Calculated properties

We ran r²SCAN+rVV10 on the reaction [C2H3O2]* + WF6 → F* + [C2H3O2]WF5* at a full inhibitor layer of acetic acid (bound by AcOH → C2H3O2* + ½ H2; 5.6 per nm²) on TiN (100), bare (1.78 nm² cell) (remark: not checked against measurements; an unconfirmed saddle; its electronic state is in doubt; the adsorbed precursor is ionized, so this holds only at about one per cell) and found that its ETS − EIS, with the adsorbed state as initial state (IS) is 0.61 eV.
When an O atom (of a hydroxyl; neighbours Zn at 1.96 Å (which has 4 O), Zn at 2.02 Å (4 O), In at 2.52 Å (5 O); H at 0.963 Å; 0.96 Å from the defect) at interstitial H (charge +1; as a hydroxyl; nearest metals Zn at 2.6 Å, Zn at 2.6 Å and In at 3.1 Å) in low-density a-InGaZnO4 (ρ = 4.75 g/cm³) is calculated with HSE06 on r²SCAN geometries (remark: such values missed their lab check; a learned potential made the glass), the ¹⁷O QCC (C_Q) is -6.64 MHz and the asymmetry parameter of the nuclear quadrupole interaction is 0.55.
When the reaction [C4H9S]* + Si2Cl6 → Cl* + [C4H9S]Si(SiCl3)Cl2 at a full inhibitor layer of butanethiol (bound by BuSH → C4H9S* + ½ H2; 6.1 per nm²), less one molecule per cell, on bare Cu(111) (1.48 nm² cell) is calculated with r²SCAN+rVV10, the r‡(Si–S) for the reacting atoms is 2.55 Å, the r‡(Si–Cl) for the reacting atoms is 2.19 Å and the r‡(Cl–Cu) for the reacting atoms is 2.37 Å.
When BNbRu in Pmma, no. 51 (r2SCAN structure, axes b < c < a) is calculated with HSE06, the Sharvin conductance per unit area through the (001) plane is 0.247 ×10¹⁵ S/m², the Sharvin conductance per unit area through the (100) plane is 0.308 ×10¹⁵ S/m², the Sharvin conductance per unit area through the (010) plane is 0.734 ×10¹⁵ S/m², the Sharvin conductance per unit area through the (110) plane is 0.716 ×10¹⁵ S/m², the Sharvin conductance per unit area through the (101) plane is 0.278 ×10¹⁵ S/m² and the Sharvin conductance per unit area through the (011) plane is 0.671 ×10¹⁵ S/m².
When an O atom (bonded to 1 In, 1 Ga and 1 Zn; 2.63 Å from the defect) at interstitial H (charge -1; as a hydroxyl; nearest metals Ga at 2.4 Å, In at 2.6 Å, Zn at 2.9 Å, Ga at 3.1 Å and Ga at 3.3 Å) in amorphous In-Ga-Zn oxide (In:Ga:Zn = 1:1:2) is calculated with r2SCAN (remark: not checked against measurements; a learned potential made the glass; metals trap two of the electrons, and in HSE06 such forms are almost never as stable as charge +1; includes a lasting rearrangement of the glass; without the cell's charged background, about 0.2 eV higher per unit of positive charge; with the core hole its sign may differ), the O 1s BE shift (initial state only) vs. mean O BE of the defect-free film is -0.28 eV and the defect-induced initial-state shift in the O 1s binding energy of the same atom is 0.09 eV.
We ran r²SCAN+rVV10 on N2O(ads) on clean Ir(111) (coverage 0.98 per nm², reacted: split into N2 (on Ir) and O (on Ir), 1 N-O bond opened) (remark: this method missed its lab check; other products may be lower) and found that its reactive adsorption energy relative to the gas-phase molecule (negative = exothermic) is -3.09 eV.
We ran rev-vdW-DF2 on the adsorbate cyclo[CH2CH2CHCHCH] on a CoAl(110) slab with Al and Co both in the terminating layer and found that its net QTAIM charge on the adsorbate is -0.63 e, its adsorption-induced work function shift Δφ for a surface area of 0.91 nm² per adsorbate is -0.73 eV and its maximum harmonic vibrational wavenumber of the adsorbate is 3034 cm⁻¹.
We ran ωB97M-V//ωB97X-D3(BJ) on gaseous InBr3(SMe2) (name: tribromo(dimethyl sulfide)indium) (remark: DFT may falsely share the charge between the ion's pieces) and found that its energy of the optimised cation (weakly bound fragments) relative to the cation at the neutral geometry is -1.09 eV.
When a surface Al atom (bonded to 6 Ru and 3 Al, and to Ti of the adsorbate; 0.2 Å below the adsorbate-free surface's top heavy atom; one of 2 alike) beside intact adsorbed TiI4 on clean RuAl(110) slab (coverage 1.00 per nm²) is calculated with r²SCAN ΔSCF on r²SCAN+rVV10 geometries (remark: its lab check passed, but had no case like this; partly dissociated, with a bond stretched by over 18%; at best metastable, as a reacted form is lower), the Al 2p3/2 relative binding energy (substrate line set to zero) is -0.09 eV, the initial-state contribution to the Al 2p3/2 core-level shift relative to the substrate peak is 0.07 eV and the Al 2p3/2 final-state shift vs. the substrate line is -0.16 eV.
When the gas-phase dissociative ionization e⁻ + PhCN → Ph + CN⁺ + 2 e⁻ (parent molecule: benzonitrile) is calculated with CCSD(T)//ωB97X-D3(BJ), the thermodynamic energy threshold E_thr at 0 K is 19.73 eV.
When the initial uptake of (ethylcyclopentadienyl)(pyrrolyl)ruthenium with no inhibitor on amorphous Si3N4 bearing 4.3 NH2 and 4.3 NH nm⁻² compared with amorphous SiO2 bearing 4.1 OH nm⁻² (precursor at 10 Pa) is calculated with transition-state theory on optB88-vdW//r²SCAN+rVV10 (no better than guessing on published processes) (remark: r2SCAN+rVV10 missed its lab check on sticking probabilities; first steps on ideal surfaces, not a film's selectivity; one patch of a glass that a learned potential made; the slab has a lower form; this approach missed its lab check on selectivity; uptake on SiO2 is rough), the log10[uptake rate on Si3N4 / uptake rate on SiO2] at 150 °C is -14.6 and the log10[uptake rate on Si3N4 / uptake rate on SiO2] at 350 °C is -7.9.
When the etch step *TaOF2 + *F → TaOF3(g) (the Ta is an adatom, and takes F from the terrace) on Ta(110) + 0.8 F nm⁻² (terrace) (1.23 nm² cell) is calculated with r²SCAN+rVV10, the ZPE correction to the reaction energy with products fully separated is -0.01 eV.
When H_i–H_i in 2H-AlN (charge 0) is calculated with r2SCAN, the mean Bader charge per atom for 3 Al atoms lying 1.9 Å from the defect center is 2.40 e, the mean Bader charge per atom for 6 N atoms lying 2.2 Å from the defect center is -2.37 e, the mean Bader charge per atom for 3 Al atoms lying 2.6 Å from the defect center is 2.39 e and the mean Bader charge per atom for 2 Al atoms lying 3.7 Å from the defect center is 2.40 e.
We ran harmonic transition-state theory on r²SCAN+rVV10//rev-vdW-DF2 on the reaction Ni(CH2CHCH)* → Ni* + CH2CHCH* on Ni-terminated δ-Ni2Si(100) (axes b < a < c) (remark: the same calculation in rev-vdW-DF2 missed its lab check on barriers; the saddle has no imaginary mode on a rigid slab) and found that its log10 of the rate constant of the forward reaction in s⁻¹ at 200 °C is 7.2, its log10 of the rate constant of the forward reaction in s⁻¹ at 300 °C is 8.2, its log10 of the rate constant of the forward reaction in s⁻¹ at 400 °C is 8.9 and its log10 of the reverse rate coefficient in s⁻¹ per surface site at 300 °C, for unit coverages of the reacting species is 10.8.
When CH3C(CH2)OH adsorbed on Ru/Si-terminated CsCl-type RuSi(110) is calculated with detailed balance with unit sticking on r²SCAN+rVV10//rev-vdW-DF2 (remark: the same calculation in rev-vdW-DF2 missed its lab check on binding energies), the desorption rate constant at 200 °C, log10(k/s⁻¹) is 6.6, the desorption rate constant at 300 °C, log10(k/s⁻¹) is 8.3 and the desorption rate constant at 400 °C, log10(k/s⁻¹) is 9.5.
When La on Mg's site in MgO in Fm-3m (charge +1) is calculated with r2SCAN, the La off-site displacement Δr is 0.00 Å.
When dichlorobis(cyclopentadienyl)hafnium adsorbed on methylated amorphous SiO2 (a model of SiOCH), with 2.8 Si-CH3 and 1.4 OH per nm² (1.45 nm² cell) is calculated with r²SCAN+rVV10 (remark: one patch of a glass that a learned potential made; the slab may have a lower form), the shortest adsorbate–surface Cl–H distance (Cl of the adsorbate, H of the surface) is 2.12 Å and the net Bader charge of the adsorbed molecule is 0.04 e.
When an In atom (bonded to 5 O; 3.47 Å from the defect) at interstitial H (charge -1; as a hydroxyl; nearest metals Ga at 2.4 Å, In at 2.4 Å, Zn at 2.5 Å, Zn at 2.7 Å and In at 3.1 Å) in a-InGaZnO (In:Ga:Zn = 2:2:1) is calculated with r2SCAN (remark: not checked against measurements; a learned potential made the glass; metals trap two of the electrons, and in HSE06 such forms are almost never as stable as charge +1; includes a lasting rearrangement of the glass; without the cell's charged background, about 0.2 eV higher per unit of positive charge; with the core hole its sign may differ), the In 1s BE shift (initial state only) vs. mean In BE of the defect-free film is -0.45 eV and the defect-induced initial-state shift in the In 1s binding energy of the same atom is -0.41 eV.
We ran transition-state theory on optB88-vdW//r²SCAN+rVV10 on 1-hexyne adsorbed on bare molybdenum(110) (1.12 nm² cell, gas at 10 Pa) (remark: not checked against measurements) and found that its log10 θ_mol,eq (fractional, non-reactive) at 250 °C is 0.0.
We ran r²SCAN + defect scattering theory on MoSi2 in I4/mmm, no. 139 (remark: not checked against measurements; only the initial slope, as a whole at.% may add far less) and found that its Δρ0 per at.% excess Si, Mo-vacancy-compensated, dilute limit is 123 μΩ-cm.
We ran PBEsol on vacancy-compensated Al-doped Hf0.5Zr0.5O2 (monoclinic, P21/c) with 12.5% Al on cation sites and 3.12% vacancies on O sites (clamped to the polar phase's (001) plane at 0% biaxial strain, in its own lowest orientation, one quasi-random Hf14Zr14Al4O62 cell) (remark: not checked against measurements) and found that its average clamped static dielectric constant is 18.6, its static relative permittivity perpendicular to the film plane, strain held fixed, long axis along the normal and twofold axis lying in the plane is 16.2, its average ion-clamped dielectric constant ε∞ is 4.92, its lowest principal clamped static permittivity ε^S is 16.1, its intermediate principal component of the static permittivity tensor (clamped) is 19.7 and its largest principal static εr at constant strain is 20.2.
When anatase TiO2 ((112) film at +0.5% biaxial strain, space group C2/c, the ideal anatase cell's axes a ≤ b) is calculated with r²SCAN+rVV10 (remark: not checked against measurements), the a is 3.778 Å, the b-axis length is 3.778 Å, the unit cell parameter c is 9.555 Å, the V/Z is 34.08 Å³ and the maximum lattice angle deviation from 90° is 0.5 °.
When gaseous Te(NCO)2 (name: bis(isocyanato)tellurium) is calculated with ωB97M-V//ωB97X-D3(BJ), the ΔE for cation relaxation from the neutral equilibrium structure is -0.32 eV and the E(anion//anion) − E(anion//neutral) is -1.73 eV.
We ran r²SCAN+rVV10 on a shorted PbTiO3-based FeCAP (P4mm phase, (001) orientation) with Pt(001) electrodes (21 cation planes thick, ending in TiO2, fcc Pt strained to fit the film, abrupt single-domain model, planes counted from the interface that the polarization points away from) (remark: not checked against measurements) and found that its mean cation Bader charge q_Bader in cation plane 13 is 2.29 e, its mean cation Bader charge q_Bader in cation plane 14 is 1.43 e, its mean cation Bader charge q_Bader in cation plane 15 is 2.29 e, its mean cation Bader charge q_Bader in cation plane 16 is 1.43 e, its mean cation Bader charge q_Bader in cation plane 17 is 2.29 e and its mean cation Bader charge q_Bader in cation plane 18 is 1.43 e.